Mo3S4Te2, ultrathin sheet, εxx = +1.6%, other strain components zero, x ∥ shortest lattice vector | PBE (remark: doubtful) | electron affinity 3.41 eV
Sc2InN3 in P-3m1, under an applied pressure of 4.5 GPa | MS2 | mean electron effective mass 0.52 m_e